Compound  Case  Theory  Remark  Result
largely disordered HfLu gate electrode on amorphous HfO<sub>2</sub>  -  r2SCAN meta-GGA  a learned potential made the glass; this method failed its lab check  gate electrode EWF 3.425 eV
MgF<sub>2</sub>(101) covered by PtTe<sub>2</sub>(0001)  -  r²SCAN+rVV10  this method failed a lab check: work of separation  separation work 0.26 J m⁻²
P4/nmm Bi2OS2(001) on P-4m2 AlInP2(001) [zincblende (100)]  -  r²SCAN+rVV10  -  separation work 0.64 J m⁻²; shortest interfacial contact distance 2.96 Å; interface dipole potential -0.49 eV
Cmcm Nb2B3(010) on P-1 HfZrO4(001) [baddeleyite (001)]  -  r²SCAN+rVV10  this method failed a lab check: work of separation  separation work 2.43 J m⁻²
LaCuO<sub>2</sub>(01-12) covered by Nd(0001)  -  r²SCAN+rVV10  this method failed a lab check: work of separation  separation work 1.64 J m⁻²
HoS(100)/Sb<sub>2</sub>S<sub>3</sub>(100)  -  r²SCAN+rVV10 with HSE06 band edges  this method failed a lab check: a barrier's change between two metals on one substrate; 4f levels left out  φ<sub>Bn</sub> 0.14 eV; φ<sub>Bp</sub> 1.65 eV
β-Ga<sub>2</sub>O<sub>3</sub>(001)–TiAl interface  -  r²SCAN with HSE06 band edges  this method failed its lab check  φ<sub>Bn</sub> -0.11 eV; φ<sub>Bp</sub> 4.30 eV
Cmcm CaPtO3(110) on Fd-3m La2Zr2O7(110)  -  r²SCAN+rVV10  -  separation work 1.46 J m⁻²; shortest interfacial contact distance 2.07 Å; interface dipole potential 0.64 eV
β-Al0.5Ga1.5O3/β-Al0.75In0.25GaO3 on β-Ga2O3(010)  -  a dielectric-dependent hybrid with spin–orbit coupling  -  E<sub>c</sub>(β-Al<sub>0.75</sub>In<sub>0.25</sub>GaO<sub>3</sub>) - E<sub>c</sub>(β-Al<sub>0.5</sub>Ga<sub>1.5</sub>O<sub>3</sub>) 0.048 eV; computed band gap of β-Al<sub>0.5</sub>Ga<sub>1.5</sub>O<sub>3</sub> 5.440 eV; computed band gap of β-Al<sub>0.75</sub>In<sub>0.25</sub>GaO<sub>3</sub> 5.541 eV
Au(001)–ZnWO<sub>4</sub>(010) interface  -  r²SCAN+rVV10  this method failed a lab check: a work of adhesion's change between two substrates  ideal work of separation (W<sub>sep</sub>) 0.66 J m⁻²; W<sub>ad</sub> (capped at 2γ_metal) 0.66 J m⁻²; equilibrium wetting angle θ<sub>eq</sub> 122 degrees
Tm(10-10)/CaMoO<sub>4</sub>(001)  -  r²SCAN+rVV10 with HSE06 band edges  this method failed a lab check: a barrier's change between two metals on one substrate; 4f levels left out  φ<sub>Bn</sub> 0.35 eV; φ<sub>Bp</sub> 4.47 eV
YOF(0001)/Au<sub>2</sub>O<sub>3</sub>(100) interface  -  r²SCAN+rVV10 with HSE06 band edges  -  E<sub>v</sub>(YOF) - E<sub>v</sub>(Au<sub>2</sub>O<sub>3</sub>) 0.10 eV; E<sub>c</sub>(YOF) - E<sub>c</sub>(Au<sub>2</sub>O<sub>3</sub>) 4.26 eV
AlGaN<sub>2</sub>(000-1)–Cu<sub>2</sub>As interface  -  r2SCAN meta-GGA  -  interfacial energy per unit area (γ<sub>int</sub>) 1.63 J m⁻²
HfSeS on Mo0.25W0.75Se2  -  r²SCAN+rVV10 with HSE06 band edges  -  E<sub>c</sub>(HfSeS) - E<sub>c</sub>(Mo<sub>0.25</sub>W<sub>0.75</sub>Se<sub>2</sub>) -1.096 eV
Fm-3m Al(111) on P63mc ZnS(0001)A [4H polytype]  -  r²SCAN+rVV10  -  shortest interfacial contact distance 2.28 Å; interface dipole potential -0.81 eV
AlInAs<sub>2</sub>(100) [zincblende (110)]/CuGaSe<sub>2</sub>(101) interface  -  r²SCAN+rVV10 with HSE06 band edges  -  E<sub>v</sub>(AlInAs<sub>2</sub>) - E<sub>v</sub>(CuGaSe<sub>2</sub>) -0.02 eV; E<sub>c</sub>(AlInAs<sub>2</sub>) - E<sub>c</sub>(CuGaSe<sub>2</sub>) 0.01 eV
amorphous Hf<sub>2</sub>Ta<sub>2</sub>O<sub>9</sub>/MoS<sub>2</sub> monolayer  -  r²SCAN with hybrid band edges  a learned potential made the glass; this method failed its lab check  E<sub>c</sub>(Hf<sub>2</sub>Ta<sub>2</sub>O<sub>9</sub>) - E<sub>c</sub>(MoS<sub>2</sub>) 1.535 eV; E<sub>v</sub>(MoS<sub>2</sub>) - E<sub>v</sub>(Hf<sub>2</sub>Ta<sub>2</sub>O<sub>9</sub>) 2.255 eV
Ge impurity on the Ga site at the Pt(001)/GaAs(001) interface  1.56×10¹⁴ atoms/cm²  r2SCAN meta-GGA  the reference site may not be converged; an idealized interface; this method failed its lab check on Si and Ge  energy to transfer the dopant from the GaAs interior to the interface -1.22 eV
V<sub>2</sub>C(010) covered by Ga(100)  -  r²SCAN+rVV10  -  separation work 3.26 J m⁻²; shortest interfacial contact distance 2.05 Å; contact potential difference Φ(Ga) − Φ(V<sub>2</sub>C) 0.79 eV
AlGaSb (Al content 87.5%)–GaSb heterointerface grown on GaSb(001)  -  HSE06 with spin–orbit coupling  -  E<sub>c</sub>(GaSb) - E<sub>c</sub>(Al<sub>0.875</sub>Ga<sub>0.125</sub>Sb) -0.418 eV; E<sub>v</sub>(Al<sub>0.875</sub>Ga<sub>0.125</sub>Sb) - E<sub>v</sub>(GaSb) -0.387 eV; computed band gap of Al<sub>0.875</sub>Ga<sub>0.125</sub>Sb 1.394 eV; computed band gap of GaSb 0.589 eV
amorphous B<sub>0.9</sub>Sc<sub>0.1</sub>O<sub>1.29</sub>N<sub>0.14</sub>/4H-SiC  -  r²SCAN with hybrid band edges  a learned potential made the glass  E<sub>v</sub>(4H-SiC) - E<sub>v</sub>(B<sub>0.9</sub>Sc<sub>0.1</sub>O<sub>1.29</sub>N<sub>0.14</sub>) 2.211 eV
AlNbO<sub>4</sub>(20-1) covered by Ti(10-10)  -  r²SCAN+rVV10  -  shortest interfacial contact distance 1.99 Å; interface dipole potential 1.87 eV
Al<sub>0.625</sub>Ga<sub>0.375</sub>As<sub>0.875</sub>P<sub>0.125</sub>–GaAs heterointerface grown on GaAs(001)  -  HSE06 with spin–orbit coupling  -  E<sub>c</sub>(GaAs) - E<sub>c</sub>(Al<sub>0.625</sub>Ga<sub>0.375</sub>As<sub>0.875</sub>P<sub>0.125</sub>) -0.237 eV; E<sub>v</sub>(Al<sub>0.625</sub>Ga<sub>0.375</sub>As<sub>0.875</sub>P<sub>0.125</sub>) - E<sub>v</sub>(GaAs) -0.407 eV; computed band gap of Al<sub>0.625</sub>Ga<sub>0.375</sub>As<sub>0.875</sub>P<sub>0.125</sub> 1.949 eV; computed band gap of GaAs 1.304 eV
SnO<sub>2</sub>(100) covered by Sc<sub>2</sub>C(01-11)  -  r²SCAN+rVV10  -  shortest interfacial contact distance 1.94 Å; interface dipole potential -2.53 eV